According to r2SCAN+rVV10, BrNa$_2$O$_2$ (C2/c) (remark: the magnetic order is undecided) has a net magnetic moment μ of 0.2 Bohr magnetons per atom.

According to r2SCAN meta-GGA, half-Heusler BiRhZr has a net magnetic moment μ of 0.0 Bohr magnetons per atom.

According to r2SCAN meta-GGA, ordered Hf$_{0.875}$Zr$_{0.125}$O$_2$ (P$\bar{1}$) has a net magnetic moment μ of 0.0 Bohr magnetons per atom.

At the HSE06 hybrid DFT level, CuAuS (copper gold sulfide) (Cmme) shows a net magnetic moment μ of 0.0 Bohr magnetons per atom.

At the r2SCAN+rVV10 level, RbZnBr$_3$ (rubidium zinc bromide) (Cmc2$_1$) shows a net magnetic moment μ of 0.0 Bohr magnetons per atom.

At the r2SCAN+U level, Li4FeSi2O7 (Cc) (remark: the magnetic order is undecided) shows a net magnetic moment μ of 0.3 Bohr magnetons per atom.

According to r2SCANh, MgZn2Se3 (Cc) has a net magnetic moment μ of 0.0 Bohr magnetons per atom.

At the r2SCAN+rVV10 level, GaCrSe$_3$ (gallium chromium selenide) (Pnma) shows a net magnetic moment μ of 0.0 Bohr magnetons per atom.

According to r2SCAN meta-GGA, MgTi3N (Pm-3m) has a net magnetic moment μ of 0.0 Bohr magnetons per atom.

At the r2SCAN+rVV10 level, Bi$_6$ZrO$_{12}$ (bismuth zirconium oxide) (R$\bar{3}$) (remark: the magnetic order is undecided) shows a net magnetic moment μ of 0.1 Bohr magnetons per atom.

At the r2SCANh level, CoCu$_2$O$_5$Si (C2/m) shows a net magnetic moment μ of 0.0 Bohr magnetons per atom.

According to r2SCAN meta-GGA, Ca2BeSi2O7 (P-421m) has a net magnetic moment μ of 0.0 Bohr magnetons per atom.

According to r2SCAN+rVV10, K$_2$Zr$_2$O$_5$ (potassium zirconium oxide) (Pnna) has a net magnetic moment μ of 0.0 Bohr magnetons per atom.

According to HSE06 hybrid DFT, CaMoN3 (C2/m) has a net magnetic moment μ of 0.0 Bohr magnetons per atom.

At the r2SCAN meta-GGA level, CuScSe$_2$ (copper scandium selenide) (C2/m) shows a net magnetic moment μ of 0.0 Bohr magnetons per atom.

At the r2SCAN meta-GGA level, NaMg3Hg2 (Pmma) shows a net magnetic moment μ of 0.0 Bohr magnetons per atom.

At the r2SCAN meta-GGA level, Zr$_3$CdO (zirconium cadmium oxide) (Cmcm) shows a net magnetic moment μ of 0.0 Bohr magnetons per atom.

At the r2SCANh level, Ba2BiNbO6 (R-3) shows a net magnetic moment μ of 0.0 Bohr magnetons per atom.

According to HSE06 hybrid DFT, LaAuO3 (Pbcm) has a net magnetic moment μ of 0.0 Bohr magnetons per atom.

According to HSE06+D3, Bi$_2$SSe$_2$ (R$\bar{3}$m) has a net magnetic moment μ of 0.0 Bohr magnetons per atom.

At the r2SCAN meta-GGA level, chalcopyrite AgInS$_2$ (I$\bar{4}$2d) shows a net magnetic moment μ of 0.0 Bohr magnetons per atom.

According to HSE06 hybrid DFT, Al2Te4O11 (P21/c) has a net magnetic moment μ of 0.0 Bohr magnetons per atom.

At the r2SCAN+rVV10 level, sillenite-type Bi$_{12}$O$_{20}$Si shows a net magnetic moment μ of 0.0 Bohr magnetons per atom.

According to optB88-vdW, NbS$_4$Se$_2$Ta$_2$ (Cm) has a net magnetic moment μ of 0.0 Bohr magnetons per atom.

According to r2SCAN meta-GGA, tetragonal O$_3$W (P4/nmm) has a net magnetic moment μ of 0.0 Bohr magnetons per atom.

At the HSE06 hybrid DFT level, ThTiO$_4$ (thorium titanium oxide) (I4$_1$/amd) shows a net magnetic moment μ of 0.0 Bohr magnetons per atom.

According to HSE06 hybrid DFT, hexagonal Si$_2$W (P6$_2$22) has a net magnetic moment μ of 0.0 Bohr magnetons per atom.

According to r2SCAN meta-GGA, ordered Ga$_{1.5}$Al$_{0.5}$O$_3$ (R$\bar{3}$) has a net magnetic moment μ of 0.0 Bohr magnetons per atom.

At the r2SCAN+rVV10 level, K3SbSe3 (P213) shows a net magnetic moment μ of 0.0 Bohr magnetons per atom.

At the HSE06+D3 level, (CH$_3$NH$_3$)$_2$CdBr$_4$ (Cmce) shows a net magnetic moment μ of 0.0 Bohr magnetons per atom.

According to r2SCAN meta-GGA, Cs3Mo2N5 (I41) has a net magnetic moment μ of 0.0 Bohr magnetons per atom.

At the r2SCAN meta-GGA level, BaCrF$_7$ (barium chromium fluoride) (P2$_1$/c) (remark: the magnetic order is undecided) shows a net magnetic moment μ of 0.1 Bohr magnetons per atom.